Computed values

formula & space group & system & theory & net spin magnetic moment per cell [μ_B] & highest spin moment of any atom [μ_B] \\
\hline
CaCdSi$_2$O$_6$ & C2/c & neutral vacancy on the Cd sublattice (V$_{\mathrm{Cd}}$), supercell of 40 atoms & DFT (r2SCAN) & 2 & 0.251 \\